DFT results

Calculations on a regular In-O bond near the interface of amorphous HfO2 on amorphous In2O3 (0.5 Å into the amorphous In2O3 from interface 1, total charge 0, reaction: among the atoms of In-O + H2, a step that breaks In-O, In-O, In-O, In-O, In-O, In-O and H-H and forms In-O, In-O, In-O, In-H, In-H, In-O, In-O, In-O and O-H) with r2SCAN (remark: one path at one site in one model; a more direct path may be much lower; not checked against measurements) yield an Ea (forward) of 0.84 eV and an Ea,rev of 1.51 eV.
Calculations on Mo/1H-MoSe2 monolayer with one upper-face Se monovacancy (one Mo atom, no substrate) with r2SCAN+rVV10 (remark: this method missed its lab check; the top is a crossing of two electronic states) yield a transition-state energy for penetration relative to the free atom of -0.83 eV, an energy at the through-sheet saddle point with respect to bulk molybdenum of 5.16 eV and a transition-state energy of through-layer migration, adatom on the pristine layer as reference of 0.13 eV.
Calculations on gaseous Sn(dmamp)2 (name: bis(1-dimethylamino-2-methyl-2-propoxo)tin) with ωB97X-D3(BJ) yield a maximum N-Sn-O angle of 86 deg and an O-Sn-O bond angle of 97 deg.
Calculations on a surface O atom (bonded to Zn, and to Si of the adsorbate; accepting an H bond from O; 0.7 Å above the adsorbate-free surface's top heavy atom) beside reacted SiMe3Cl (split into C3H9Si (on O) and Cl (on Zn)) on hydroxylated wurtzite ZnO(0001) with a bridging OH density of 5.6 × 10¹⁴ cm⁻² (surface coverage 0.92 nm⁻²) with HSE06 ΔSCF on r2SCAN+rVV10 geometries (remark: its lab check passed, but had no case like this; the slab has an unscreened polarization field; the slab's own field lowers the top's lines by roughly 0.2 eV against the substrate's; other products may be lower) yield a BE(O 1s) relative to E_vac of the surface prior to adsorption (single-line experimental calibration) of 533.22 eV and an O 1s chemical shift referenced to the substrate's own O 1s line of 0.10 eV.
With PBEsol, we obtain for a 3-atom Ni cluster on Si(111), with one H on each top Si atom (lowest form found, including any reaction with the surface) (remark: the same calculation in r2SCAN+rVV10 missed its lab check; it reacts with the surface, and a lower structure may well be missing) an excess energy per atom relative to the bulk metal of 0.56 eV and an Eb/n relative to isolated gas-phase atoms (positive = bound) of 4.90 eV.
With r2SCAN, we obtain for In2O3 (Ia-3) with Ta on 6.25% of the In sites (1.9×10²¹ cm⁻³) (periodic array of neutral dopants, site beside 6 O, at the undoped r2SCAN lattice, site symmetry 2, no spin-orbit coupling) (remark: not checked against measurements; another form is close in energy, and other methods may prefer it; its carriers just fill a band of the ordered array, and might be free in a random alloy) a mean energy of the lowest Ta d level in the conduction band (above the valence band edge) of 4.38 eV, a bottom of the lowest Ta d level in the conduction band (above the valence band edge) of 4.08 eV, a top of the lowest Ta d level in the conduction band (above the valence band edge) of 4.53 eV, a filling of the lowest Ta d level in the conduction band of 0.0 % and a share on Ta of the lowest Ta d level in the conduction band of 50 %.
Calculations on the decomposition of chemisorbed or physisorbed CH3CNHCH2 to surface-bound CH3CNCH2 and H on Ni/Si-terminated NiSi(111) with harmonic transition-state theory on r2SCAN+rVV10//rev-vdW-DF2 (remark: the same calculation in rev-vdW-DF2 missed its lab check on barriers) yield a log10 of the rate constant of the forward reaction in s⁻¹ at 200 °C of 2.9, a log10 of the rate constant of the forward reaction in s⁻¹ at 300 °C of 4.5, a log10 of the rate constant of the forward reaction in s⁻¹ at 400 °C of 5.6 and a log10 of the reverse rate constant in s⁻¹ at 300 °C, per site at unit coverages of -0.1.
With r2SCAN with semicore states, we obtain for an O atom (bonded to 3 In and 1 Zn at 1.96 to 2.54 Å) in amorphous In-Zn-O with In:Zn = 1:1 (quenched sample no. 1, free of defects) (remark: such values missed their lab check; a learned potential made the glass) an electric quadrupole coupling constant C_Q of the O-17 nucleus of 2.72 MHz.
Calculations on the aqueous-phase attack of the NH2O⁻ ion that cleaves the Si–N bond of Si(NH2)2F-NHSiH3 (a cluster representing silicon nitride) (1 M etchant, 3 more waters treated explicitly, associative channel) with ωB97M-V/SMD//B3LYP-D4 (remark: this method missed its lab check) yield a ΔE(IM3, adduct) relative to separated reactants of -77.4 kJ/mol, an electronic energy ΔE of transition state 4 (H transfer) with respect to the free reactants of -49.1 kJ/mol, a ΔE_elec of adduct IM4 relative to the isolated reactants of -60.5 kJ/mol and an E_elec(PC) rel. to isolated reactants of -113.7 kJ/mol.
With r2SCAN+rVV10, we obtain for the reaction Zr(hfac)2* + 2 F* → Zr vacancy + ZrF2(hfac)2(g) at a top Zr atom (originally bonded to 6 F) on β-phase ZrF4(100) (simulation cell with a 1.54 nm² cross-section parallel to the surface) (remark: not checked against measurements; crowded by its periodic images) a desorption energy of the etching product of 3.58 eV.
Calculations on B replacing Si complexed with F replacing O (B_Si–F_O) in quartz (SiO2) (space group P3221) (charge -1, spin 1/2, about C1 symmetry, nucleus: Si with 3 O at 1.65 Å, with the most spin) with r2SCAN on HSE06 geometries (remark: this charge is never the stable one; the isotropic part lacks core polarization) yield a ²⁹Si isotropic hyperfine coupling constant of -1533 MHz and a ²⁹Si anisotropic hyperfine parameter b (with A∥ = a + 2b) of -54.7 MHz.
Calculations on the reaction Hf(MeCp)2Me(OMe) → Hf(MeCp)2(OMe)* + Me* (Hf(MeCp)2Me(OMe) = methoxo(methyl)bis(methylcyclopentadienyl)hafnium) at a full inhibitor layer of ethanol (bound by EtOH → C2H5O* + ½ H2; 6.7 per nm²), less one molecule per cell, on bare W(110) (1.48 nm² cell, gas at 10 Pa) with transition-state theory on rev-vdW-DF2//r2SCAN+rVV10 (remark: not checked against measurements; an unconfirmed saddle; the reference layer relaxed to a lower form; with estimated vibrations) yield a log10 of the rate constant from the adsorbed state in s⁻¹ at 250 °C of -10.1.
Calculations on the formation of the LaCl2(AsH3)⁺/Cl⁻ ion pair in electron collisions with free LaCl3(AsH3) molecules with CCSD(T)//ωB97X-D3(BJ) (remark: not checked against measurements) yield a 0 K thermochemical threshold energy of 7.26 eV.
With ωB97X-D3(BJ), we obtain for the exit-channel complex of the gas-phase AlF3 + SiCl4 → AlClF2 + SiCl3F ligand exchange (spin-zero state) an Al-F internuclear distance for the bond broken in going from reactants to products of 1.97 angstrom, an aluminum-fluorine bond order from Mayer analysis for the bond that the reaction breaks of 0.37, a Si-Cl internuclear distance for the bond broken in going from reactants to products of 4.27 angstrom, a silicon-chlorine bond order from Mayer analysis for the bond that the reaction breaks of 0.00, an Al-Cl bond distance (bond that forms during the reaction) of 2.08 angstrom and an aluminum-chlorine bond order from Mayer analysis for the bond that the reaction forms of 1.20.
Calculations on substitutional Cl on the Rh site at the Σ3 (111)[1-10] symmetric tilt grain boundary of CsCl-type RhAl (solute coverage of one atom per 0.61 nm²) with PBEsol (remark: not checked against measurements) yield an energy of the solute at its most stable segregation site minus that on a substitutional site in bulk RhAl of -1.99 eV.
Calculations on V_O in a-Ga2O3 (mean across sites) with HISS (remark: a learned potential made the glass; not checked against measurements) yield a (0/2+) thermodynamic transition level below the conduction band edge of 0.94 eV, a trap depth below EC of the (+2/0) level, after any downhill migration hop in each charge state of 0.74 eV and a +2/0 transition level below the conduction band, with both charges kept at one site of 1.11 eV.